[HSE06+D3(BJ)] ZrNiBi (No. 63), sheet, 1 layer thick (remark: doubtful: it includes the strain energy of another functional's geometry): ΔHf = -0.28 eV/atom
[DFT-PBEsol] GeC₂Sn₃Si₂ (No. 1): ΔHf = 0.43 eV/atom